## Sc2Ir5Sn (space group Pbam)
DFT (r2SCAN) results
optical absorption per unit volume of a small spherical particle in water between 400 and 700 nm: 8.2 μm²/μm³
optical absorption per unit volume of a small spherical particle in water between 700 and 1350 nm: 4.1 μm²/μm³

## Cu5GePt6 (space group #65)
DFT (r2SCAN) results
optical absorption per unit volume of a small spherical particle in water between 400 and 700 nm: 16 μm²/μm³
optical absorption per unit volume of a small spherical particle in water between 700 and 1350 nm: 5.2 μm²/μm³

## Ba4Si5Zn3 (space group #187)
DFT (r2SCAN) results
optical absorption per unit volume of a small spherical particle in water between 400 and 700 nm: 17 μm²/μm³
optical absorption per unit volume of a small spherical particle in water between 700 and 1350 nm: 7.6 μm²/μm³

## AlIr2NbSr (space group #119)
DFT (r2SCAN) results
optical absorption per unit volume of a small spherical particle in water between 400 and 700 nm: 14 μm²/μm³
optical absorption per unit volume of a small spherical particle in water between 700 and 1350 nm: 6.7 μm²/μm³

## Hf2ZrPd3 (space group P4/mmm)
DFT (r2SCAN) results
optical absorption per unit volume of a small spherical particle in water between 400 and 700 nm: 30 μm²/μm³
optical absorption per unit volume of a small spherical particle in water between 700 and 1350 nm: 5.1 μm²/μm³

## Ga8Sc2Zn (space group #123)
DFT (r2SCAN) results
optical absorption per unit volume of a small spherical particle in water between 400 and 700 nm: 9.3 μm²/μm³
optical absorption per unit volume of a small spherical particle in water between 700 and 1350 nm: 3.0 μm²/μm³

## AgGaSn (space group #44)
DFT (r2SCAN) results
optical absorption per unit volume of a small spherical particle in water between 400 and 700 nm: 12 μm²/μm³
optical absorption per unit volume of a small spherical particle in water between 700 and 1350 nm: 3.0 μm²/μm³

## B2Ni3Rh2 (space group #12)
DFT (r2SCAN) results
optical absorption per unit volume of a small spherical particle in water between 400 and 700 nm: 18 μm²/μm³
optical absorption per unit volume of a small spherical particle in water between 700 and 1350 nm: 4.1 μm²/μm³

## Ga3ScZr (space group #63)
DFT (r2SCAN) results
optical absorption per unit volume of a small spherical particle in water between 400 and 700 nm: 13 μm²/μm³
optical absorption per unit volume of a small spherical particle in water between 700 and 1350 nm: 5.6 μm²/μm³

## Sc3RhCu2 (space group P-3m1)
DFT (r2SCAN) results
optical absorption per unit volume of a small spherical particle in water between 400 and 700 nm: 25 μm²/μm³
optical absorption per unit volume of a small spherical particle in water between 700 and 1350 nm: 7.9 μm²/μm³

## LaScIr (space group P4/nmm)
DFT (r2SCAN) results
optical absorption per unit volume of a small spherical particle in water between 400 and 700 nm: 15 μm²/μm³
optical absorption per unit volume of a small spherical particle in water between 700 and 1350 nm: 7.7 μm²/μm³

## TbAu2Al2 (space group P4/nmm)
DFT (r2SCAN) results
optical absorption per unit volume of a small spherical particle in water between 400 and 700 nm: 23 μm²/μm³
optical absorption per unit volume of a small spherical particle in water between 700 and 1350 nm: 5.5 μm²/μm³

## AsSbSc4Se2 (space group #10)
DFT (r2SCAN) results
optical absorption per unit volume of a small spherical particle in water between 400 and 700 nm: 14 μm²/μm³
optical absorption per unit volume of a small spherical particle in water between 700 and 1350 nm: 13 μm²/μm³

## TiVMo2 (space group F-43m)
DFT (r2SCAN) results
optical absorption per unit volume of a small spherical particle in water between 400 and 700 nm: 10 μm²/μm³
optical absorption per unit volume of a small spherical particle in water between 700 and 1350 nm: 4.4 μm²/μm³

## ordered Sr0.5Ca0.5Sn3 (space group #166)
DFT (r2SCAN) results
optical absorption per unit volume of a small spherical particle in water between 400 and 700 nm: 12 μm²/μm³
optical absorption per unit volume of a small spherical particle in water between 700 and 1350 nm: 2.8 μm²/μm³

## NiPt2Se4 (space group #227)
DFT (r2SCAN) results
optical absorption per unit volume of a small spherical particle in water between 400 and 700 nm: 20 μm²/μm³
optical absorption per unit volume of a small spherical particle in water between 700 and 1350 nm: 3.6 μm²/μm³